Calculated properties

tetragonal Re₂Ti (I4/mmm), (101) slab
functional: r2SCAN meta-GGA
surface energy: 3.61 J/m2

triclinic Mo₃Li₂Se₄ (P1), (011) slab
functional: r2SCAN meta-GGA
surface energy: 0.51 J/m2

Mn2FeSbO6 (P21/c), (001) surface
functional: r2SCAN+U
surface energy: 1.27 J/m2

orthorhombic B₅CN₄ (Pmma), (011) slab
functional: DFT (PBEsol)
surface energy: 2.93 J/m2